wurtzite gallium nitride (P6_3mc), Ca replacing Ga complexed with a vacancy on the N sublattice (Ca(Ga)–V(N)), charge +1, spin 1/2, about Cs symmetry, nucleus: Ga with 4 N at 1.92 to 1.98 Å, 3.02 Å from the atom with the most spin, mean of 2 alike by PBEsol on HSE06 geometries (remark: rough, as it's sensitive to the k-mesh; the isotropic part lacks core polarization) => isotropic hf interaction constant a of ⁶⁹Ga 31.9 MHz, dipolar hyperfine coupling T(⁶⁹Ga) (A∥ = A_iso + 2T) 1.96 MHz
clean GaAs(110) slab, O atom (bonded to O, and to As of the surface) of intact adsorbed O3, at a coverage of 0.74/nm² by r2SCAN on r2SCAN+rVV10 geometries (remark: at best metastable, as a reacted form is lower; a bond of the surface opens) => Bader effective charge of oxygen in the ground state -0.51 e